Simulation summary

At the PBEsol level, GaAgTeS in I2₁2₁2₁ shows a highest zone-center phonon frequency of the computed cell of 313.4 cm^-1 and a mixing enthalpy with respect to I-42d AgGaS₂ and I-42d AgGaTe₂ of 37.81 meV atom⁻¹. At the PBEsol level, AgGdTe₂ in P-42₁m shows a highest zone-center phonon frequency of the computed cell of 155.1 cm^-1 and a largest local magnetic moment (spin contribution) of 6.890 μB. According to r2SCAN, BaTaO3 in Pm-3m has a highest zone-center phonon frequency of the computed cell of 712.6 cm^-1, a Poisson's ratio (Hill) of 0.283, a polycrystalline longitudinal sound velocity of 6.097 km s⁻¹, a shear sound speed (polycrystalline) of 3.355 km s⁻¹ and a ΘD (elastic) of 464.9 K. At the r²SCAN+D3(BJ) level, indium(II) sulfide (InS) in C2/m shows a highest zone-center phonon frequency of the computed cell of 311.3 cm^-1. According to SOGGA, Al2S3 in Cc has a highest zone-center phonon frequency of the computed cell of 500.6 cm^-1. At the PBEsol level, Cd₂SO in Pmc2₁ shows a highest zone-center phonon frequency of the computed cell of 427.7 cm^-1 and a mixing enthalpy with respect to P63mc CdS and P63mc CdO of 29.49 meV atom⁻¹. According to PET-OMat-S (machine-learned potential), ThCs₂I₂Br₄ in C2/m has a highest zone-center phonon frequency of the computed cell of 177.3 cm^-1 and a mixing enthalpy with respect to P-3m1 Cs₂ThI₆ and P-3m1 Cs₂ThBr₆ of 0.912 meV atom⁻¹. According to r2SCAN, Co2CuAl3 in C2/m (remark: doubtful) has a highest zone-center phonon frequency of the computed cell of 376.3 cm^-1. According to r2SCAN, ScLiTe₂ in P-3m1 has a highest zone-center phonon frequency of the computed cell of 306.8 cm^-1. At the SevenNet-l3i5 (machine-learned potential) level, Ni₂IrNb₂Ta in I4/mmm (remark: doubtful: it relaxed to a cell whose proportions differ from the given one's by over 8%) shows a highest zone-center phonon frequency of the computed cell of 159.3 cm^-1. At the HSE06 level, In₃Cd₃P₃Se₂S in Cm shows a highest zone-center phonon frequency of the computed cell of 344.3 cm^-1 and a mixing enthalpy with respect to R3m CdInPS and R3m CdInPSe of 0.083 meV atom⁻¹. According to PET-MAD-S 1.6 (machine-learned potential), PtCuAsS2 in Cmc21 has a highest zone-center phonon frequency of the computed cell of 350.3 cm^-1. According to rVV10, hafnium nitride bromide (HfNBr) in Pmmn has a highest zone-center phonon frequency of the computed cell of 759.9 cm^-1. At the PET-MAD-S 1.6+D3(BJ) (machine-learned potential) level, ZnHg₂PbTeS₃ in Pmm2 shows a highest zone-center phonon frequency of the computed cell of 310.5 cm^-1 and a mixing enthalpy with respect to Pmm2 PbHg₂ZnTe₄ and Pmm2 PbHg₂ZnS₄ of 10.00 meV atom⁻¹. According to rVV10, cobalt(III) phosphate (CoPO₄) in C2/m has a highest zone-center phonon frequency of the computed cell of 732.5 cm^-1. At the EAM (force field) level, Ag₂PtPd in F222 shows a highest zone-center phonon frequency of the computed cell of 208.5 cm^-1 and a mixing enthalpy with respect to I41/amd PdAg and I41/amd PtAg of 34.66 meV atom⁻¹. At the PBEsol level, ordered Mo₀.₅W₀.₅O₃ in Pma2 shows a highest zone-center phonon frequency of the computed cell of 1018 cm^-1. According to HSE06, ordered Ba₀.₅Ca₀.₅PtO₃ in Amm2 has a highest zone-center phonon frequency of the computed cell of 708.1 cm^-1 and a mixing enthalpy with respect to Cmcm CaPtO₃ and Cmcm BaPtO₃ of 31.39 meV atom⁻¹. At the r2SCAN level, Pb₇Y₄Ge in Cm shows a highest zone-center phonon frequency of the computed cell of 155.6 cm^-1 and a mixing enthalpy with respect to Cmcm YGe₂ and Cmcm YPb₂ of 42.09 meV atom⁻¹. At the HSE06 level, Na3SrCa2AsSb2 in Amm2 shows a highest zone-center phonon frequency of the computed cell of 220.5 cm^-1 and a mixing enthalpy with respect to P-62m Na₃Sr₃AsSb₂ and P-62m Na₃Ca₃AsSb₂ of 1.550 meV atom⁻¹. At the PBEsol+D3(BJ) level, chalcopyrite silver aluminum disulfide in I-42d shows a highest zone-center phonon frequency of the computed cell of 453.3 cm^-1. According to HSE06, ordered LaAlSe₁.₅S₀.₅ in Cm has a highest zone-center phonon frequency of the computed cell of 343.4 cm^-1 and a mixing enthalpy with respect to Pm LaAlSe₂ and Pm LaAlS₂ of 15.32 meV atom⁻¹. At the rVV10 level, zinc(II) bromide (ZnBr₂) in P4₂/nmc shows a highest zone-center phonon frequency of the computed cell of 241.4 cm^-1. According to EAM (force field), PtTa₅ in Cmmm has a highest zone-center phonon frequency of the computed cell of 164.5 cm^-1.